Simulation summary

Task: estimate the LDA result for HfNi₂Si₂ (I4/mmm) (+0.75% uniaxial strain along [100]).
Answer: density of states within about 0.2 eV of the Fermi energy 0.512 states/eV per atom

Task: estimate the r2SCAN+SOC result for ordered ReSi₀.₅Ge₀.₅ (P2₁).
Answer: density of states within about 0.2 eV of the Fermi energy 0.688 states/eV per atom

Task: estimate the SG4 result for ordered InAs₀.₂₅P₀.₂₅Sb₀.₅ (I-4) (+2.25% shear strain between [001] and [110]).
Answer: total energy per atom referenced to zero strain 1.456 meV per atom and shear component of the stress tensor 0.694 GPa

Task: estimate the r²SCAN result for Sc₂Cr₂CSi₂ (C2/m) (at 8 GPa).
Answer: volume 14 Å3/atom

Q: What does HSE06 give for ordered CuGa₂S₃I₀.₅Br₀.₅ (P1) (at 3 GPa)?
A: The volume is 21 Å3/atom.

Q: What does LDA give for Mg₂MnCdSeTe₃ (Pm) (remark: not the ground state)?
A: The largest atomic spin magnetic moment is 4.601 μ_B.

Task: estimate the r²SCAN result for AgZnGaS₃ (Cm).
Answer: volume 21 Å3/atom

Q: What does SevenNet-0 (machine-learned potential) give for Ca₅Bi₂O₂ (P4/mmm)?
A: The VRH shear modulus G is 23.34 GPa, the Hill-averaged Young's modulus is 60.35 GPa, the elastic stiffness constant C11 is 71.13 GPa, the elastic stiffness constant C12 is 48.41 GPa, the elastic stiffness constant C13 is 29.97 GPa and the elastic stiffness constant C33 is 78.64 GPa.

Task: estimate the r²SCAN result for Bi₂TaSbO₈ (P2/c).
Answer: D_calc 7.425 g/cm3, avg. NN distance rNN 1.952 Å, lattice parameter a 6.274 Å, unit-cell parameter b 10.54 Å, cell parameter along the c axis 6.276 Å and lattice angle β of the conventional cell 113.9 °

Task: estimate the SCAN+rVV10 result for TaSn3S5Te3 (P3m1).
Answer: formation enthalpy -0.3 eV atom⁻¹

Task: estimate the r²SCAN result for MnCoAl (I4mm) (on the lattice of MnCoGa) (remark: doubtful).
Answer: local orbital moment on the most magnetic species 0.016 μ_B

Task: estimate the MACE-MPA-0 (machine-learned potential) result for CrMoPt2Ni12 (Cmmm) (+1.5% shear strain between [001] and [010]).
Answer: total energy per atom referenced to zero strain 0.486 meV per atom and shear component of the stress tensor 0.870 GPa